DFT results

compound & symmetry & method & result \\
\hline
Ir1 Mg3 Rh2 Y3 & #189 & DFT (r2SCAN) & EFG V_zz (Ir) 3.74 ×10²¹ V/m²; quadrupole asymmetry parameter for iridium 0.00; magnitude of e²qQ/h at the Ir site 73.9 MHz; highest pure quadrupole resonance frequency of iridium 36.9 MHz \\
Mg1 Pt1 Sr2 & #63 & DFT (r2SCAN) & EFG V_zz (Pt) 8.17 ×10²¹ V/m²; quadrupole asymmetry parameter for platinum 0.29 \\
Au1 Co2 Sn4 & #166 & DFT (r2SCAN) & EFG V_zz (Au) -31.3 ×10²¹ V/m²; quadrupole asymmetry parameter for gold 0.00 \\
Au1 Ga1 Ti2 & #123 & DFT (r2SCAN) & EFG V_zz (Au) -17.6 ×10²¹ V/m²; quadrupole asymmetry parameter for gold 0.00 \\
Al1 Ba1 Sr1 & #63 & DFT (r2SCAN) & EFG V_zz (Ba) 5.53 ×10²¹ V/m²; quadrupole asymmetry parameter for barium 0.72; magnitude of e²qQ/h at the Ba site 31.6 MHz; highest pure quadrupole resonance frequency of barium 17.1 MHz; EFG V_zz (Sr) -2.24 ×10²¹ V/m²; quadrupole asymmetry parameter for strontium 0.06 \\
Ba1 Bi2 Pd1 Pt1 & #11 & r2SCAN+rVV10 & EFG V_zz (Pt) -3.00 ×10²¹ V/m²; quadrupole asymmetry parameter for platinum 0.51 \\
Co5 La12 Pt1 & #12 & r2SCAN+rVV10 & EFG V_zz (Pt) -11.1 ×10²¹ V/m²; quadrupole asymmetry parameter for platinum 0.06 \\
B5 Ir2 Rh1 W2 & #44 & DFT (r2SCAN) & EFG V_zz (Ir) 12.8 ×10²¹ V/m²; quadrupole asymmetry parameter for iridium 0.46 \\